DFT results

When the Sc_Hf–F_O center in monoclinic hafnia is calculated with PBE0 (remark: at or just beyond a band edge in HSE06), the (2-/-) double acceptor level above the valence band is 6.23 eV and the (2-/-) double acceptor level below the conduction band is 0.22 eV.
We ran DD-RSH-CAM on Tl_Pb in Pb2SmAl3O8 (space group Pn-3m, No. 224) (remark: The perfect crystal gains by a distortion that a defect or a carrier set off in another calculation, so it is probably unstable at 0 K, and these numbers are for the undistorted form; 4f levels left out) and found that its (0/+) donor level above the valence band is 1.87 eV, its donor ionization energy (0/+) is 3.39 eV, its acceptor ionization energy (-/0) is 1.87 eV and its (-/0) acceptor level below the conduction band is 3.38 eV.
We ran HSE on Br_i in Mg2BrCl3 (space group R-3m, No. 166) and found that its (0/+) donor level above the valence band is 2.51 eV, its donor ionization energy (0/+) is 4.01 eV, its acceptor ionization energy (-/0) is 2.90 eV and its (-/0) acceptor level below the conduction band is 3.62 eV.
We ran HSE on Sr on Ag's site in AgMg2AlTe4 (space group I-42m) and found that its (-/+) transition level above the valence band is 2.41 eV and its (-/+) transition level below the conduction band is 0.27 eV.
We ran DD-RSH-CAM on W_Ta in LaTa3O9 (space group Pnma, No. 62) (Wyckoff position 4a (0, 0, 0)) (remark: further charges may be stable) and found that its (0/+) donor level above the valence band is 3.29 eV, its donor ionization energy (0/+) is 1.99 eV, its acceptor ionization energy (-/0) is 3.89 eV, its (-/0) acceptor level below the conduction band is 1.39 eV, its (2-/-) double acceptor level above the valence band is 4.66 eV and its (2-/-) double acceptor level below the conduction band is 0.62 eV.
We ran DD-RSH-CAM on O vacancy in La2Zn2O5 (space group Pnma) (site 8d at 0.21 0.52 0.29) (remark: further charges may be stable) and found that its (+/2+) double donor level above the valence band is 2.97 eV, its (+/2+) double donor level below the conduction band is 1.75 eV, its (0/+) donor level above the valence band is 3.23 eV and its donor ionization energy (0/+) is 1.49 eV.
We ran r²SCAN with HSE06 band edges on Li_Be in clinobarylite (BaBe2Si2O7) and found that its acceptor ionization energy (-/0) is 1.84 eV and its (-/0) acceptor level below the conduction band is 5.80 eV.
We ran HSE on Au_i in cubic yttria (space group Ia-3, No. 206) (remark: further charges may be stable) and found that its (-/+) transition level above the valence band is 3.73 eV and its (-/+) transition level below the conduction band is 1.92 eV.
When Ge_i in triclinic CaGe2O5 is calculated with DD-RSH-CAM (remark: further charges may be stable), the (2+/4+) transition level above the valence band is 3.76 eV, the (2+/4+) transition level below the conduction band is 2.59 eV, the (0/2+) transition level above the valence band is 4.86 eV and the (0/2+) transition level below the conduction band is 1.49 eV.
We ran HSE on Mg_Hf in HZO (space group Pc, No. 7) (ordered alloy phase) and found that its (2-/-) double acceptor level above the valence band is 1.07 eV and its (2-/-) double acceptor level below the conduction band is 4.51 eV.
We ran r²SCAN+rVV10 with HSE06 band edges on interstitial Ta in Ta2PdS6 (space group C2/m) (remark: further charges may be stable) and found that its (3+/4+) transition level above the valence band is 0.06 eV, its (3+/4+) transition level below the conduction band is 0.25 eV, its (2+/3+) triple donor level above the valence band is 0.19 eV and its (2+/3+) triple donor level below the conduction band is 0.12 eV.
When Ti_Ga in Ga4TiO8 (space group C2/m, No. 12) (lattice site 4i, frac. coords [0.24, 0, 0.64]) is calculated with HSE (remark: further charges may be stable), the (0/+) donor level above the valence band is 3.68 eV and the donor ionization energy (0/+) is 0.58 eV.
We ran HSE on H_i in Ag2MgSiTe4 (space group I-42m, No. 121) and found that its (-/+) transition level above the valence band is 0.60 eV and its (-/+) transition level below the conduction band is 0.82 eV.
We ran HSE on W_Ti in tetragonal BTO (space group P4mm, No. 99) (remark: further charges may be stable; By its imaginary polar vibration the perfect crystal would distort at 0 K, and these numbers are for the undistorted form) and found that its (+/2+) double donor level above the valence band is 2.89 eV and its (+/2+) double donor level below the conduction band is 0.46 eV.
We ran DD-RSH-CAM on P on C's site in Ho2Si4CN6 (space group P21/c) (remark: further charges may be stable; 4f levels left out) and found that its (0/+) donor level above the valence band is 4.27 eV, its donor ionization energy (0/+) is 0.74 eV, its acceptor ionization energy (-/0) is 4.49 eV and its (-/0) acceptor level below the conduction band is 0.52 eV.
When Mg_Cu in CuHg2BS4 (space group I-4, No. 82) is calculated with r²SCAN with HSE06 band edges (remark: further charges may be stable), the (0/+) donor level above the valence band is 1.25 eV and the donor ionization energy (0/+) is 0.01 eV.
When F_O in potassium metatitanate (space group Cmcm, No. 63) (8e Wyckoff site, (x, y, z) = (0.37, 0, 0)) is calculated with r²SCAN with HSE06 band edges, the (0/+) donor level above the valence band is 4.26 eV and the donor ionization energy (0/+) is 0.93 eV.
We ran DD-RSH-CAM on V_O in β-BaHf(PO4)2 (remark: further charges may be stable; The perfect crystal gains by a distortion that a defect or a carrier set off in another calculation, so it is probably unstable at 0 K, and these numbers are for the undistorted form; From another starting structure this defect rearranged the whole cell, so a lower form exists, its energies are upper limits, and its levels may be wrong) and found that its (+/2+) double donor level above the valence band is 3.81 eV, its (+/2+) double donor level below the conduction band is 4.96 eV, its (0/+) donor level above the valence band is 4.49 eV and its donor ionization energy (0/+) is 4.28 eV.
When Mo on V's site in alpha-V2O5 (space group Pmmn) is calculated with r²SCAN+rVV10 with HSE06 band edges (remark: further charges may be stable), the (0/+) donor level above the valence band is 2.67 eV and the donor ionization energy (0/+) is 0.59 eV.
We ran r²SCAN with HSE06 band edges on Si_i in SrSi7N10 (space group Pc, No. 7) and found that its (3+/4+) transition level above the valence band is 0.41 eV, its (3+/4+) transition level below the conduction band is 4.91 eV, its (2+/3+) triple donor level above the valence band is 1.09 eV, its (2+/3+) triple donor level below the conduction band is 4.24 eV, its (+/2+) double donor level above the valence band is 2.80 eV and its (+/2+) double donor level below the conduction band is 2.52 eV.
We ran HSE on N_O in kieserite (MgSO4·H2O) (frac. coords [0.2, 0.48, 0.85], Wyckoff symbol 8f) (remark: further charges may be stable) and found that its acceptor ionization energy (-/0) is 2.50 eV and its (-/0) acceptor level below the conduction band is 5.17 eV.
When F_O in strontium orthogermanate (space group Fddd, No. 70) is calculated with r²SCAN with HSE06 band edges, the (-/+) transition level above the valence band is 3.74 eV and the (-/+) transition level below the conduction band is 1.49 eV.
We ran HSE on N_O in Ba3Te2O9 (space group P6_3/mmc, No. 194) (6h position, fractional coordinates 0.86, 0.71, 0.25) and found that its (0/+) donor level above the valence band is 1.02 eV, its donor ionization energy (0/+) is 3.47 eV, its acceptor ionization energy (-/0) is 2.19 eV and its (-/0) acceptor level below the conduction band is 2.30 eV.
When Zr_La in La2MoO6 (space group I4_1/acd, No. 142) is calculated with r²SCAN with HSE06 band edges (remark: further charges may be stable), the (0/+) donor level above the valence band is 2.95 eV and the donor ionization energy (0/+) is 1.05 eV.